Computed values

[PET-OMAD-S (machine-learned potential)] B4N3As [No. 156]: formation energy = -0.49 eV/atom